First-principles data

Formula, Symmetry, Case, Method, Result
orthorhombic Ta3VC4, Pmmm, -, vdW-DF-cx, density of states N(E) averaged over approximately E_F ± 0.2 eV 0.396 states/eV per atom
TiHfCN, P4/mmm, "+1.6% uniaxial strain along [001], other dimensions held", r²SCAN, density of states N(E) averaged over approximately E_F ± 0.2 eV 0.305 states/eV per atom; Fermi-surface average of v_F 6.531 10⁵ m/s; total energy per atom referenced to zero strain 5.112 meV/atom; σ_uniaxial (tensile > 0) 8.841 GPa
cubic Mo2Ir, Fm-3m, using the Mo2Co cell parameters, PBEsol, density of states N(E) averaged over approximately E_F ± 0.2 eV 0.744 states/eV per atom; Fermi-surface average of v_F 4.913 10⁵ m/s
monoclinic CoCu3, C2/m, -, PBE, density of states N(E) averaged over approximately E_F ± 0.2 eV 0.803 states/eV per atom; Fermi-surface average of v_F 3.061 10⁵ m/s; degree of spin polarisation around E_F -55.33 %; max. atomic spin moment m_s 1.428 μB